With transition-state theory on rev-vdW-DF2//r2SCAN+rVV10, we obtain for the reaction Ge2H6 → GeH2(GeH3)* + H* on clean (100) surface of Si0.5Ge0.5 with p(2×2) ordering of buckled dimers (in-plane cell area 1.22 nm², pressure of the gas 10 Pa) (remark: this method missed its lab check on sticking probabilities; a lower path may exist; one random arrangement of the alloy) a k_B T² d ln k/dT for the reaction from the adsorbed state at 250 °C of 0.20 eV, a log10 of the rate constant from the adsorbed state in s⁻¹ at 250 °C of 9.7, a log10 of the backward rate constant (s⁻¹) at 250 °C of -1.3 and a lg(r_f / s⁻¹) per site, reverse reaction excluded, T = 250 °C of 2.7.